Calculated properties

amorphous SiO2 with a free OH density of 1.4 nm⁻², etch step (*O)2SiF2 + HCl(g) → (*O)SiClF2 + *OH (HCl breaking the Si-O back bond; once the site has reacted with 1 HF), at the Si that starts bonded to F at 1.58, F at 1.58, O at 1.59 and O at 1.60 Å, whose 1.60 Å bond breaks, 1.45 nm² cell
functional: rev-vdW-DF2//r²SCAN+rVV10
remark: r2SCAN+rVV10 missed its lab check on barriers; one patch of a glass that a learned potential made; one site of one small amorphous model; the surface is metastable, as it has a lower form
activation barrier (from the adsorbed state): 1.11 eV
transition-state energy (relative to the separated reactants): 0.81 eV
reverse barrier: 0.61 eV
overall barrier (largest rise from any state to a later one): 1.11 eV

bare Mo(110), reaction RuO4 → Ru* + O* + O* + O* + O*, 1.12 nm² cell
functional: optB88-vdW//r²SCAN+rVV10
remark: r2SCAN+rVV10 missed its lab check on barriers
activation barrier (from the adsorbed state): 2.56 eV
transition-state energy (relative to the separated reactants): -5.63 eV

amorphous Si3N4, surface groups: 4.3 NH2/nm² + 4.3 NH/nm², reaction N-H* + Si(nPr)(OMe)3 → N-Si(nPr)(OMe)2* + MeOH (Si(nPr)(OMe)3 = trimethoxy(propyl)silane), 1.16 nm² cell
functional: rev-vdW-DF2//r²SCAN+rVV10
remark: r2SCAN+rVV10 missed its lab check on barriers; its edge-sharing tetrahedra may be unusually reactive; one patch of a glass that a learned potential made; the slab has a lower form
activation barrier (from the adsorbed state): 1.28 eV
transition-state energy (relative to the separated reactants): 0.47 eV

OH- and H-passivated Si(100)-(2×1) with one of each on every dimer and the OH groups lined up on a single side of the row, reaction OH* + aniline → NHPh* + H2O, 1.18 nm² cell
functional: ωB97M-V//r²SCAN+rVV10
remark: r2SCAN+rVV10 missed its lab check on barriers
activation barrier (from the adsorbed state): 1.52 eV
transition-state energy (relative to the separated reactants): 0.74 eV

Si(001) 2×1 surface, H-terminated away from the reaction site, with one Ge atom in the nearest top-layer site of the same kind not bonded to the reaction site, reaction SiH2Cl2(g) → SiH2Cl* + Cl* (dissociative adsorption) at the two atoms of one dimer (bare Si and bare Si), 2.36 nm² cell
functional: r²SCAN+rVV10
remark: this method missed its lab check on barriers
activation barrier (from the adsorbed state): 0.05 eV
transition-state energy (relative to the separated reactants): -0.34 eV
reverse barrier: 1.99 eV
overall barrier (largest rise from any state to a later one): 0.05 eV

aminated monoclinic HfO2(001), with 3.8 bridging NH2 and 3.8 bridging OH per nm², etch step *Hf + *OH + HF(g) → *Hf-F + H2O(g) (HF turning OH into H2O), 1.06 nm² cell
functional: HSE06-D3(BJ)//r²SCAN+rVV10
remark: not checked against measurements; the surface is metastable, as it has a lower form
activation barrier (from the adsorbed state): 0.12 eV
transition-state energy (relative to the separated reactants): -0.28 eV

clean TiN(100) surface, reaction C6H6 → C6H5* + H* (by C-H scission, on the surface's metal atoms), 1.16 nm² cell
functional: r²SCAN+rVV10
remark: this method missed its lab check on barriers; its electronic state is in doubt
activation barrier (from the adsorbed state): 1.88 eV
transition-state energy (relative to the separated reactants): 1.09 eV